Simulation summary

At the r2SCAN on r2SCAN+rVV10 geometries level, a surface N atom (bonded to 2 Si, and to Hf of the adsorbate; 1.5 Å below the adsorbate-free surface's top heavy atom) beside the adsorbed product of the step Hf-N-H* + AlMe3 → Hf-N-AlMe2* + CH4 (earlier: HfCl4 binds at N-H and loses Cl as HCl, then NH3 replaces the grafted group's Cl with NH2, releasing HCl (three times)) on β-Si3N4(0001) with 6.0 NH2 and 6.0 NH per nm² (coverage 0.67 per nm²) (remark: the product may have lower forms) shows an initial-state Bader charge of N (no core hole) of -2.18 e and a Bader charge of N with the core hole (hole charge included) of -1.64 e.